First-principles data

formula & space group & case & theory & remark & result \\
\hline
m-hafnium(IV) oxide & - & Lu at the Hf position neighboring Si at the Hf position, most favourable atomic arrangement for each defect charge & HSE06 & not checked against measurements & min eig(Pij), elastic dipole tensor, q = -1, EF − E_VBM = 0 (positive for expansion) -9.4 eV; intermediate principal value of the force dipole tensor (elastic dipole, positive for dilation of the crystal) in the -1 charge state, EF at the valence band top 8.7 eV; maximum principal elastic dipole, charge -1, EF − E_VBM = 0 (positive for expansion) 13.9 eV \\
Ge(100)-2×1 with the dangling bond of every dimer atom saturated by one H & - & etch step (*Ge)2(*GeH)GeH + Br(g) → (*Ge)2(*GeH)Ge• + HBr(g) (Br• taking H), periodic slab with a lateral area of 1.28 nm² & RPBE//r²SCAN+rVV10 & not checked against measurements; the path is probably at a poor site & energy required to desorb the volatile reaction product -0.06 eV \\
polar orthorhombic (Pca21) HfO2 with Y on 6.25% of the cation sites and compensating vacancies on 1.56% of the O sites & - & clamped to the polar phase's (001) plane at -2% biaxial strain, in its own lowest orientation, one quasi-random Hf30Y2O63 cell & HSE06 on r²SCAN+rVV10 geometries & not checked against measurements & top of the occupied states relative to that of the polar orthorhombic Pca2_1 film, anion-aligned -0.08 eV; lowest unoccupied level relative to that of the polar Pca21 film, aligned at the anions -0.03 eV \\
polar orthorhombic (Pca21) HfO2 with Ce on 12.5% of the cation sites & - & (111) film at -2% biaxial strain, one quasi-random Hf28Ce4O64 cell, uniform polarization reversal through the tetragonal structure & r²SCAN+rVV10 & this method missed its lab check; the tetragonal structure is distorted; real films switch at far lower fields & theoretical intrinsic coercivity from the steepest slope of the polarization-reversal path, forward 17.1 MV/cm; ideal coercive field from the steepest point of the switching energy profile, backward 13.0 MV/cm \\
bare β-Si3N4(0001) & - & C atom (bonded to 3 H and N; C-N 1.44 Å; one of 2 alike) of intact adsorbed Ti(NMe2)4, coverage 0.67 per nm² & r²SCAN+rVV10 & the surface is metastable, as it has a lower form; at best metastable, as a reacted form is lower & smallest bond length d(C–H) 1.09 angstrom; longest C-H bond distance 1.10 angstrom; height relative to the topmost heavy atom of the surface before adsorption 4.7 angstrom \\
iridium & Fm-3m & kink in a step parallel to the [011] direction on the (100) facet, no reconstruction, (29 -5 3) vicinal surface with 9.8 Å wide terraces and a kink-kink distance of 10.8 Å, average for 10-fold coordinated Ir atoms (neighbors within 3.25 Å) & PBEsol & - & displacement Δz from the ideal bulk site along the outward normal of the vicinal surface 0.05 angstrom; average relative bond-length change Δd/d_bulk -0.5 %; εd − EF (occupied states only) -3.39 eV \\
Al2SbAs & P-4m2 & Ru on Al's site, an ordered alloy, with the pure elements as reservoirs & rev-vdW-DF2 with HSE06 band edges & not checked against measurements & formation energy with the Fermi level at midgap 2.50 eV; thermodynamically stable charge state at EF = E_VBM + Eg/2 0.00 e \\
reaction Al(CH3CH(CH2)CH3)(acac)* → Al(CH3CH(CH2)CH3)* + acac* on Al/Cu-terminated θ-CuAl2(101) & - & acac: acetylacetonate & RPBE//rev-vdW-DF2 & this method puts whole depositions too far uphill & reaction energy relative to isolated adsorbed species, without coadsorbate interactions 0.17 eV \\
amorphous HfO2 on amorphous SiO2 & - & Hf atom (bonded to 6 O at 1.97 to 2.73 Å; 2.1 Å from the defect's centre; 4.8 Å into the amorphous HfO2 from the other interface) at an O vacancy (charge +1; spin moment 1 μB; 5.5 Å into the amorphous HfO2 from the interface) in a stack & PBEsol ΔSCF on HSE06 geometries & atoms' shifts narrowly missed their lab check; one small model of the interface; the frozen core made Hf's shifts 21% too large in test molecules & initial-state Hf 4f CLS vs. the mean line of the defect-free a-HfO2 interior -0.14 eV; Hf 4f final-state shift, referenced to the mean peak position in the interior of the pristine amorphous HfO2 -0.33 eV \\
Hf(HN(CH3)2)(N(CH3)2)2(NH2)Cp adsorbed on Hf/N-terminated HfN(100) & - & - & r²SCAN+rVV10//rev-vdW-DF2 & the same calculation in rev-vdW-DF2 missed its lab check & E_f (vs. Hf(s), CH4(g), NH3(g), H2(g)) 5.87 eV \\
third transition state in the aqueous cleavage of the Ge-O bond of GeF3-OSi(OH)3 (a cluster model of a silicate of Ge) by H2O2 (keeping its O-O bond) & - & 3 further explicit waters, etchant at 1 mol/L, associative path; at this point: 2 H transfers & ωB97M-V/SMD//B3LYP-D4 & - & Wiberg bond index of the Ge–O bond to the leaving group 0.45; charge of the central Ge in Knizia's intrinsic atomic orbital scheme 1.81 e; net atomic charge of the leaving O from IAO population analysis -0.90 e \\
a CuInP2S6-type monolayer of AgLaP2S6 & - & relaxed from a polar start, dipole pointing down & HSE06 on r²SCAN+rVV10 geometries & not checked against measurements; another form is lower than the polar one & vertical 2D polarization (up is positive) -2.43 pC/m; electrostatic potential step ΔV (upper minus lower vacuum) -0.274 V \\
hydroxylated (101) surface of α-cristobalite SiO2, 4.9 OH nm⁻², all single silanols & - & reaction O-Ni(C5H5)* + HCOOH → O-Ni(O2CH)* + CpH (co-reactant's ligand exchange; following O-H* + NiCp2 → O-Ni(C5H5)* + CpH; the grafted Ni is bonded to one O of the surface), 1.63 nm² slab cell & HSE06-D3(BJ)//r²SCAN+rVV10 & not checked against measurements & E_ads of the unreacted molecule (negative = bound) -0.83 eV; energy of reaction between isolated reactants and isolated products 0.69 eV; overall reaction energy at the best site found, separated reactants to separated products 0.03 eV; reaction energy from separated reactants to adsorbed products, before desorption -0.12 eV; energy cost of desorbing the gaseous product from the surface 0.81 eV \\
wurtzite AlN & P63mc & Be on Al's site next to C on N's site, charge +4, C1 symmetry, local vibrational mode: the highest of 3, mainly a stretch of N-C & r2SCAN & - & fraction of the mode's kinetic energy localized on the defect's C atom 0.54; mode kinetic energy fraction on N at 1.37 Å from the defect's C 0.34; fraction of the mode's kinetic energy localized on the defect's Be atom 0.06; mode kinetic energy fraction on N at 1.43 Å from the defect's C 0.03; angle between the c axis and the displacement of the defect C atom 71 ° \\
cleavage of Si2H6* to 2 SiH3* on Si-terminated CoSi2(111) at 6.3 CH2CHCH2 nm⁻² precoverage & - & simulation cell of 1.12 nm² in the surface plane & harmonic transition-state theory on r²SCAN+rVV10//rev-vdW-DF2 & the same calculation in rev-vdW-DF2 missed its lab check on clean surfaces' barriers; the surface itself rearranges; the search may have missed a lower arrangement of the layer; no saddle, and the path may rise further & log10 of the forward rate constant in s⁻¹ at 200 °C -16.2; log10 of the forward rate constant in s⁻¹ at 300 °C -10.8; log10 of the forward rate constant in s⁻¹ at 400 °C -7.1; log10(reaction probability per collision from the gas) at 300 °C, site blocking by the layer ignored -22.9 \\
Ruddlesden-Popper Sr4Ti3O10 with 1 La for Sr and 1 Na for Sr in 2 formula units & - & lowest arrangement found, stress-free, space group P1 & r²SCAN+rVV10 & not checked against measurements; the Ruddlesden-Popper cell can't hold tilts that may lower it & average distance from Na to its bonded neighbors 2.669 angstrom; shortest Na–X bond (X = any bonded atom) 2.459 angstrom; effective coordination number (ECoN) of Na 8.4; Δr_max(Na) from the ideal site 0.07 angstrom; average distance from Sr to its bonded neighbors 2.689 angstrom; shortest Sr–X bond (X = any bonded atom) 2.442 angstrom \\
vanadium on Ti's site in free-standing monolayer TiS3 & - & - & rev-vdW-DF2 & a lower bound, as the guest's own compounds aren't counted; not checked against measurements & ΔEf, neutral charge state, Ti-rich, V supplied by bcc V 1.48 eV; ΔEf, neutral charge state, S-rich, V supplied by bcc V -2.68 eV \\
surface reaction in which Ru(dmbd)(CO)3* on Ru(10-15) sheds its 2,3-dimethylbutadiene ligand onto the surface, giving Ru(CO)3* + dmbd* & - & dmbd: 2,3-dimethylbutadiene & rev-vdW-DF2 & this method missed its lab check; it probably has a faster way to split; DFT didn't follow the whole path & activation barrier relative to the adsorbed reactant 0.56 eV; transition-state energy relative to the gas-phase reactant -4.29 eV \\
interstitial F in the subsurface of Si-terminated tetragonal WSi2(112) & - & least strongly bound atom of the F adlayer (4.8 nm⁻², 4 per cell), lowest-energy site at a depth of 2.15 to 4.3 Å, other adatoms remaining on the surface & r²SCAN+rVV10 on rescaled rev-vdW-DF2 geometries & the same calculation in rev-vdW-DF2 missed its lab check on pure metals; metastable, as a structure with a displaced host atom lies lower & energy referenced to fluorine adsorbed on the surface 6.24 eV \\
hydroxylated α-Al2O3(0001), with 15.3 bridging OH per nm² & - & gain peak (mostly the O-H stretch of hydrogen-bonded OH bonded to two Al; the higher in wavenumber of 2 such) in the infrared difference spectrum (after less before, reacting groups only, field normal to the surface, 20 cm-1 line width) of the step O-H* + SiCl4 → O-SiCl3* + HCl, 1.4 nm² cell & r²SCAN+rVV10 & such values missed their lab check in r2SCAN+rVV10; the product may have lower forms & harmonic frequency 3825 cm^-1 \\
carborundum & F-43m & Ga_Si at the Si core of the 30° Shockley partial dislocation, Burgers vector 1/6⟨112⟩, line along ⟨110⟩, glide plane (111), core structure: glide set, with its core atoms paired along the line, one defect per 12.3 Å of line & r2SCAN & this method missed its lab check in Si & Eb to the dislocation (Eb > 0 attractive), EF at midgap, q_core = +1, q_bulk = -1 0.97 eV; binding energy to the dislocation in charge state 0 (positive = attractive) 1.30 eV; binding energy to the dislocation in charge state -1 (positive = attractive) 0.43 eV \\
non-crystalline Na2Si2O5 & - & reaction Si-O + HF → Si-F + H-O of one molecule with one Si-O bond, one representative site, d(Si–O) = 1.64 Å, ∠Si–O–Si = 130°, attacked Si bound to 4 O, leaving O to 2 Si & transition-state theory on r²SCAN+rVV10 & not checked against measurements; a learned potential made the glass; other bonds change too; the highest of 2 saddles; includes the molecule's move from another atom, where it may react more easily; no tunnelling or back reaction & log10 of the attempt frequency in s⁻¹ at 25 °C, including the zero-point energy factor 12.4; log10 of the attempt frequency in s⁻¹ at 400 °C, including the zero-point energy factor 12.8; log10 of the attempt frequency in s⁻¹ at 900 °C, including the zero-point energy factor 13.0 \\
adsorbate-free Mo (110) facet & - & C atom (bonded to 2 H, N and C; one of 2 alike) of intact adsorbed SiH3(NEt2), coverage = 0.89/nm2 & PBEsol ΔSCF on r²SCAN+rVV10 geometries & its lab check passed, but had no case like this; at best metastable, as a reacted form is lower & BE(C 1s) relative to the Fermi edge with single-line experimental calibration 285.48 eV \\
single Ir adatom on a MoTe2 monolayer & - & - & r²SCAN+rVV10 & this method missed its lab check on barriers & activation energy for adatom hopping along the easiest direction 1.160 eV \\
SiO2 on Si3N4 & - & O atom (bonded to 3 Si at 1.76 to 1.83 Å; 4.3 Å from the defect's centre; 1.6 Å into the amorphous SiO2 from the interface) at an O vacancy (charge +2; 0.2 Å into the amorphous SiO2 from the interface) in a stack & HSE06 & one small model of the interface; the defect has rebonded away from its first site & IAO partial charge on O in the ground state -0.83 e \\
the reaction Mo(NH2)Cl5* + H* → Mo(NH2)Cl4* + HCl* on Mo/N-terminated β-Mo2N(001) & - & - & RPBE//rev-vdW-DF2 & this method puts whole depositions too far uphill & reaction energy relative to isolated adsorbed species, without coadsorbate interactions -0.86 eV \\
amorphous In-Ga-Zn oxide (In:Ga:Zn = 4:2:3) & - & O atom (neighbours Ga at 1.83 Å (which has 4 O), Zn at 2.00 Å (4 O), In at 2.11 Å (5 O); 2.72 Å from the defect) at an O vacancy (charge 0; the missing O was bonded to 2 In and 2 Zn; nearest metals Zn at 1.8 Å, In at 1.9 Å, Zn at 2.1 Å, In at 2.4 Å and Ga at 3.4 Å) & r2SCAN & such values missed their lab check; a learned potential made the glass & ¹⁷O quadrupolar coupling constant C_Q 3.22 MHz; quadrupolar asymmetry 0.31 \\
ZrO2:(Ba,Ta) in the polar Pca2₁ phase, on 6.25% and 12.5% of cation sites respectively & - & zero stress, single Zr26Ta4Ba2O64 SQS, homogeneous polarization switching via Pbcm, O ions crossing the cation planes & r²SCAN+rVV10 & not checked against measurements & ferroelectric switching energy barrier 81.9 meV per formula unit; reaction energy of polarization switching, E_final − E_initial, without dopant rearrangement 1.7 meV per formula unit; Ps along c (ΔP/2) 63.6 μC/cm² \\
the reaction RuF5* → RuF4* + F* on Al-terminated RuAl(100) precovered with 2.8 CH3CH(CH2)CH3 per nm² & - & 1.07 nm² cell & rev-vdW-DF2 & - & Ru–F distance in the transition state, breaking bond 2.73 angstrom; transition-state imaginary-mode wavenumber with immobile slab atoms, sign dropped 186 cm^-1; Bader charge on the adsorbate in the transition state (net) -3.29 e; ZPE difference between transition state and initial state -0.04 eV \\
overall reaction 5 Ti(C6H6)2(g) + 3 Si2H6(g) → Ti5Si3(s) + 10 C6H6(g) + 3 H2(g) + 3 SiH4(g) & - & - & optB88-vdW//rev-vdW-DF2 & this method missed its lab check, putting depositions too far uphill & reaction energy without zero-point or thermal corrections -6.47 eV; reaction free energy at 200 °C with each gas at 1 bar -11.11 eV; reaction free energy at 300 °C with each gas at 1 bar -12.06 eV; reaction free energy at 400 °C with each gas at 1 bar -12.99 eV \\
Si(111), with one OH on each top Si atom & - & ordered monolayer of the silanetriol C10H7F17O3Si (O-H* + R-Si(OH)3 → O-Si(OH)2R* + H2O, R = 1H,1H,2H,2H-perfluorodecyl), 2.23 molecules per nm², 2 per cell & BEEF-vdW on rev-vdW-DF2 geometries & this kind of calculation missed its lab check; such changes were mostly too negative; the silanes aren't cross-linked & coating-induced vacuum level shift without band bending 0.53 eV \\
the reactant complex of the gas-phase addition Nb((CH3)3CN)(N(CH3)2)3 + SiH2Cl2 → Nb(SiH2ClNC(CH3)3)(N(CH3)2)3Cl & - & singlet & PBE0-D3(BJ)//ωB97X-D3(BJ) & not checked against measurements & enthalpy relative to the separated reactants at 298 K -49.5 kJ mol⁻¹ \\